DFT results

the reaction SiHF3* → SiF3* + H* on Si-terminated ZrSi2(021) (axes c < a < b); optB88-vdW//rev-vdW-DF2 (remark: the same calculation in rev-vdW-DF2 missed its lab check); barrier height from the adsorbed reactant to the transition state: 0.29 eV; transition-state energy referenced to the vapour-phase reactant: 0.01 eV
amorphous In-Ga-Zn-O (In:Ga:Zn = 2:3:1), O atom (of a hydroxyl; neighbours Ga at 2.01 Å (which has 5 O), In at 2.18 Å (6 O), In at 2.38 Å (6 O); H at 0.972 Å; 0.97 Å from the defect) at interstitial H (charge +1; as a hydroxyl; nearest metals Ga at 2.5 Å, In at 2.6 Å, In at 2.8 Å, In at 2.8 Å and In at 3.1 Å); LAK with a full core hole on r2SCAN geometries (remark: such values missed their lab check; a learned potential made the glass); ΔE<sub>onset</sub> (O K-edge XAS, relative to the same atom without the defect): 2.21 eV; change in oxygen K-edge X-ray absorption centroid energy from that of the same atom without the defect: 0.85 eV
reaction Sc(Me-amd)Cp2* → Sc(Me-amd)(Cp)* + (Cp)* on Al/Sc-terminated Al3Sc(111) precovered with 3.4 C2H5 per nm², 2.03 nm² cell, Me-amd: N,N'-dimethylacetamidinate; optB88-vdW//rev-vdW-DF2 (remark: the same calculation in rev-vdW-DF2 missed its lab check on clean surfaces' barriers); barrier height from the adsorbed reactant to the transition state: 1.12 eV
Si2N2O (Cmc21), C on N's site next to N on O's site, in its lowest form at each charge; DD-r2SCAN (remark: not checked against measurements); ΔV<sub>rel</sub> (q = -1, E<sub>F</sub> = E<sub>V</sub>): 8.9 Å3; relaxation volume ΔV<sub>rel</sub> of the -1 charge state, Fermi energy at the conduction band edge: -1.2 Å3
gaseous Ge(NH2)(dmamp)⁻, doublet, rearranged, anion of: amido(1-dimethylamino-2-methyl-2-propoxo)germanium; ωB97X-D3(BJ) (remark: the ion is at best metastable); zero-point vibrational energy: 6.089 eV
amorphous In-Ga-Zn-O (In:Ga:Zn = 2:1:2), H atom (neighbours In at 1.92 Å (which has 5 O), In at 1.92 Å (4 O); nearest O at 2.52 and 2.71 Å) at an O vacancy holding one H (charge -1; as H on metal; the missing O was bonded to 3 In and 1 Ga; nearest metals Ga at 1.8 Å, In at 2.2 Å, In at 2.4 Å, In at 2.5 Å and Ga at 3.4 Å); r²SCAN (remark: such values missed their lab check, which had only other elements; a learned potential made the glass; it may ionize in a larger cell; metals trap two of the electrons, and in HSE06 such forms are almost never as stable as charge +1; the sign means little, as η is near 1); ²H quadrupole coupling constant C_Q: -0.034 MHz; EFG tensor asymmetry: 0.92
amorphous gallium zinc oxide with an atomic Ga:Zn ratio of 1:1, Zn atom (bonded to 5 O; 3.67 Å from the defect) at an O vacancy with one H 2.8 Å away (charge -1; as H on metal; the missing O was bonded to 2 Ga and 1 Zn; the metals nearest to the vacant site are Ga at 1.5 Å, Zn at 1.9 Å, Ga at 2.1 Å, Zn at 3.3 Å and Ga at 3.4 Å); r²SCAN (remark: not checked against measurements; a learned potential made the glass; metals trap two of the electrons; without the cell's charged background, about 0.2 eV higher per unit of positive charge; with the core hole its sign may differ); initial-state Zn 1s core-level binding energy shift relative to the Zn average in the defect-free film: -0.10 eV; change in the atom's initial-state Zn 1s binding energy on introducing the defect: -0.07 eV
α-cristobalite SiO2(101) with 4.9 single silanols per nm², reaction O-H* + BCl3 + MeNH2 → O-BCl2* + MeNH2·HCl (first ligand exchange), 1.63 nm² cell; HSE06-D3(BJ)//r2SCAN+rVV10; theoretical electronic gap of the thin slab model with its surface states prior to the reaction step: 7.75 eV; ε<sub>HOMO</sub> of the starting slab relative to the vacuum level: -9.19 eV; vacuum-referenced LUMO level of the slab prior to the reaction: -1.44 eV; theoretical energy gap of the reacted thin slab including surface states once any gaseous product has left: 7.44 eV; E<sub>HOMO</sub> − E<sub>vac</sub> of the slab after the reaction step with any gaseous product removed: -9.01 eV; vacuum-aligned lowest empty level of the slab after reaction and purge of any gaseous product: -1.57 eV